Simulation summary

formula	space group	method	result
EuNaCl4	P2/c	r2SCAN+rVV10 shifted to the HSE06 gap	refractive index extrapolated to infinite wavelength 1.82; high-frequency dielectric constant 3.32; RI at 589 nm 2.33; long-wavelength birefringence 0.167; birefringence Δn at 589 nm 0.535; optical absorption edge at 1 μm⁻¹ (direct transitions only) 2.07 eV
Ca3SiH2	Cmcm	r2SCAN shifted to the HSE06 gap	refractive index extrapolated to infinite wavelength 3.22; high-frequency dielectric constant 10.3; RI at 589 nm 4.64; long-wavelength birefringence 0.198; birefringence Δn at 589 nm 1.193; optical absorption edge at 1 μm⁻¹ (direct transitions only) 1.28 eV
VAlAc2O6	C2/m	r2SCAN+U shifted to the HSE06 gap	refractive index extrapolated to infinite wavelength 2.05; high-frequency dielectric constant 4.22; RI at 589 nm 2.09; long-wavelength birefringence 0.055; birefringence Δn at 589 nm 0.062; optical absorption edge at 1 μm⁻¹ (direct transitions only) 4.67 eV
C7H7N5	P21/c	r2SCAN+rVV10 shifted to the HSE06 gap	refractive index extrapolated to infinite wavelength 1.80; high-frequency dielectric constant 3.25; RI at 589 nm 1.86; long-wavelength birefringence 0.356; birefringence Δn at 589 nm 0.415; V_d 16
Ca4NBr5	C2/m	r2SCAN+rVV10 shifted to the HSE06 gap	refractive index extrapolated to infinite wavelength 1.91; high-frequency dielectric constant 3.66; RI at 589 nm 1.97; long-wavelength birefringence 0.008; birefringence Δn at 589 nm 0.013; V_d 23
Co2PbCl6	C2/m	r2SCAN+U+rVV10 shifted to the HSE06 gap	refractive index extrapolated to infinite wavelength 1.86; high-frequency dielectric constant 3.46; RI at 589 nm 1.91; long-wavelength birefringence 0.035; birefringence Δn at 589 nm 0.040; V_d 23
EuSr2AsCl3	P4/mmm	r2SCAN+rVV10 shifted to the HSE06 gap	refractive index extrapolated to infinite wavelength 2.05; high-frequency dielectric constant 4.21; RI at 589 nm 2.31; long-wavelength birefringence 0.103; birefringence Δn at 589 nm 0.219; optical absorption edge at 1 μm⁻¹ (direct transitions only) 1.87 eV
ScY3Rb4S8	R-3m	r2SCAN+rVV10 shifted to the HSE06 gap	refractive index extrapolated to infinite wavelength 2.17; high-frequency dielectric constant 4.70; RI at 589 nm 2.27; long-wavelength birefringence 0.088; birefringence Δn at 589 nm 0.114; V_d 14
C12H12N2O5	P-1	r2SCAN+rVV10 shifted to the HSE06 gap	refractive index extrapolated to infinite wavelength 1.78; high-frequency dielectric constant 3.19; RI at 589 nm 1.85; long-wavelength birefringence 0.458; birefringence Δn at 589 nm 0.570; V_d 13
Ag2MgTiSe4	I-4	r2SCAN+rVV10 shifted to the HSE06 gap	refractive index extrapolated to infinite wavelength 2.65; high-frequency dielectric constant 7.00; RI at 589 nm 3.10; long-wavelength birefringence 0.065; birefringence Δn at 589 nm 0.087; optical absorption edge at 1 μm⁻¹ (direct transitions only) 2.40 eV
NpY2K3Te6	C2/m	r2SCAN+rVV10 shifted to the HSE06 gap	refractive index extrapolated to infinite wavelength 2.42; high-frequency dielectric constant 5.85; RI at 589 nm 2.69; long-wavelength birefringence 0.205; birefringence Δn at 589 nm 0.425; optical absorption edge at 1 μm⁻¹ (direct transitions only) 2.28 eV
NaPb2BiCl8	P2/m	r2SCAN+rVV10 shifted to the HSE06 gap	refractive index extrapolated to infinite wavelength 1.99; high-frequency dielectric constant 3.94; RI at 589 nm 2.06; long-wavelength birefringence 0.033; birefringence Δn at 589 nm 0.031; V_d 18
Sn2Rb2SeS2	C2/m	r2SCAN+rVV10 shifted to the HSE06 gap	refractive index extrapolated to infinite wavelength 2.85; high-frequency dielectric constant 8.15; RI at 589 nm 2.94; long-wavelength birefringence 0.490; birefringence Δn at 589 nm 1.032; optical absorption edge at 1 μm⁻¹ (direct transitions only) 1.10 eV
VTiMg14O16	P4/mmm	r2SCAN+U shifted to the HSE06 gap	refractive index extrapolated to infinite wavelength 1.78; high-frequency dielectric constant 3.18; RI at 589 nm 1.81; long-wavelength birefringence 0.026; birefringence Δn at 589 nm 0.036; optical absorption edge at 1 μm⁻¹ (direct transitions only) 3.40 eV
Li2CsCl2F	Cmcm	r2SCAN+rVV10 shifted to the HSE06 gap	refractive index extrapolated to infinite wavelength 1.55; high-frequency dielectric constant 2.40; RI at 589 nm 1.56; long-wavelength birefringence 0.010; birefringence Δn at 589 nm 0.011; V_d 54
Fe4As5O13	P-1	r2SCAN+U shifted to the HSE06 gap	refractive index extrapolated to infinite wavelength 2.11; high-frequency dielectric constant 4.44; RI at 589 nm 2.23; long-wavelength birefringence 0.072; birefringence Δn at 589 nm 0.069; optical absorption edge at 1 μm⁻¹ (direct transitions only) 1.65 eV